Calculated properties

According to DFT-r2SCAN, filled skutterudite SrRu4Sb12 has an elastic constant C11 of 194 GPa, an elastic constant C12 of 53.8 GPa and an elastic constant C44 of 43.0 GPa.

At the r²SCAN+rVV10 level, orthorhombic Cs2Mg3SiAs4 (space group C222, No. 21) shows a formation energy of -0.73 eV/atom.

At the r²SCAN+U level, triclinic Li2PbPuBr8 (space group P-1, No. 2) shows a distance to the convex hull of 33 meV atom⁻¹ and a crystal density of 4.64 g/cm3.

According to DFT-r2SCAN, hexagonal NiPtGa (space group P63/mmc, No. 194) has a cell volume per atom of 13.1 Å^3/atom.

At the DFT-r2SCAN level, tetragonal Zr2Co5GaB2 (space group P4/mbm, No. 127) shows an absolute value of the nuclear quadrupole coupling constant of gallium of 18.4 MHz, a highest Ga NQR frequency of 9.18 MHz, a V_zz at the B nucleus of -0.14 ×10²¹ V/m², a B quadrupolar asymmetry parameter η_Q of 0.99, an absolute value of the nuclear quadrupole coupling constant of boron of 0.136 MHz and a highest B NQR frequency of 0.078 MHz.

At the r²SCAN+rVV10 level, orthorhombic ZrSe3 (space group Cmcm, No. 63) shows an effective hole mass along the crystallographic c axis of 0.35 m_0, a hole effective mass along [100] of 1.2 m_0 and an effective mass of holes in the b direction of 3.0 m_0.

According to DFT-r2SCAN, AgCrZrS4 (space group P2) has a cell volume per atom of 20.6 Å^3/atom.

According to DFT-HSE06, orthorhombic K2Zn5P4 (space group Cmcm, No. 63) has a theoretical smallest direct gap of 2.08 eV and a theoretical band gap including spin-orbit coupling of 1.66 eV.

According to DFT-r2SCAN, Y6SbP2Se3 (space group C2/m) has a Drude plasma energy ħΩ_p of 3.22 eV, a Fermi-surface rms average of v_F of 5.61 ×10⁵ m/s, a λ × ρ_0 of 28.5 ×10⁻¹⁶ Ω m², a minimum plasma energy ħω_p of 2.61 eV, a largest principal value of ω_p of 3.69 eV and an electrical resistivity times electron mean free path (ρ·λ) for transport along the best axis of 22.6 ×10⁻¹⁶ Ω m².

At the r²SCAN+rVV10 level, orthorhombic CsCeCdS3 (space group Cmcm, No. 63) shows a cadmium 4d band centre (filled states only, valence band top at zero) of -9.45 eV, a 3p orbital population per S atom (occupied states) of 4.9 and a sulfur 3p band centre (filled states only, valence band top at zero) of -3.11 eV.

According to DFT-HSE06, Pd7O8 (space group Pm-3) has a theoretical spin-resolved band gap (one channel) of 0.85 eV.

According to r²SCAN+rVV10, monoclinic C17H13N (space group C2/c, No. 15) has an energy separation between the two highest valence bands of 0.00 eV.